First-principles data

[r2SCAN shifted to the HSE06 gap with spin–orbit coupling] RbTlI2 (space group P4/mmm): RI (long-wavelength limit) = 2.24, electronic part of the relative permittivity (ε_el) = 5.00, RI at 589 nm = 2.43, birefringence in the long-wavelength limit = 0.009, birefringence (λ = 589 nm) = 0.037, direct absorption onset at α = 1 μm⁻¹ = 2.55 eV
[r2SCAN+rVV10 shifted to the HSE06 gap] H2Te2O3F4 (space group Fdd2): RI (long-wavelength limit) = 1.75, electronic part of the relative permittivity (ε_el) = 3.06, RI at 589 nm = 1.78, birefringence in the long-wavelength limit = 0.075, birefringence (λ = 589 nm) = 0.085, Abbe number = 39
[r2SCAN+rVV10 shifted to the HSE06 gap] C10H6N6O3 (space group P-1): RI (long-wavelength limit) = 1.86, electronic part of the relative permittivity (ε_el) = 3.48, RI at 589 nm = 1.94, birefringence in the long-wavelength limit = 0.592, birefringence (λ = 589 nm) = 0.687, Abbe number = 14
[r2SCAN+U shifted to the HSE06 gap] Zn2Co3O8 (space group P-1): RI (long-wavelength limit) = 2.73, electronic part of the relative permittivity (ε_el) = 7.46, RI at 589 nm = 3.22, birefringence in the long-wavelength limit = 0.387, birefringence (λ = 589 nm) = 0.696, direct absorption onset at α = 1 μm⁻¹ = 2.17 eV
[r2SCAN shifted to the HSE06 gap] K4HgNp3O12 (space group Im-3m): RI (long-wavelength limit) = 2.16, electronic part of the relative permittivity (ε_el) = 4.68, RI at 589 nm = 2.27, direct absorption onset at α = 1 μm⁻¹ = 3.23 eV, calculated absorption edge offset above E_g = 0.56 eV, direct absorption onset at α = 10 μm⁻¹ = 3.66 eV
[r2SCAN+rVV10 shifted to the HSE06 gap] HgIn2TeS3 (space group P1): RI (long-wavelength limit) = 2.64, electronic part of the relative permittivity (ε_el) = 6.96, RI at 589 nm = 3.00, birefringence in the long-wavelength limit = 0.093, birefringence (λ = 589 nm) = 0.134, direct absorption onset at α = 1 μm⁻¹ = 1.78 eV
[r2SCAN shifted to the HSE06 gap] K3AsO3Se (space group P21/m): RI (long-wavelength limit) = 1.74, electronic part of the relative permittivity (ε_el) = 3.04, RI at 589 nm = 1.78, birefringence in the long-wavelength limit = 0.145, birefringence (λ = 589 nm) = 0.171, Abbe number = 26
[r2SCAN+U shifted to the HSE06 gap] γII-Li2FeSiO4: RI (long-wavelength limit) = 1.70, electronic part of the relative permittivity (ε_el) = 2.88, RI at 589 nm = 1.72, birefringence in the long-wavelength limit = 0.007, birefringence (λ = 589 nm) = 0.008, Abbe number = 44